clean InP(110), surface In atom (bonded to 3 P, and to Br of the adsorbate; 0.2 Å below the adsorbate-free surface's top heavy atom) beside reacted HBr (split into Br (on In) and H (on P)), adsorbate coverage of 0.68 per nm² / r2SCAN+rVV10 (remark: other products may be lower) / shortest In–P bond length 2.55 Å / maximum In–P bond length 2.59 Å / r(In_surf–Br_ads) 2.57 Å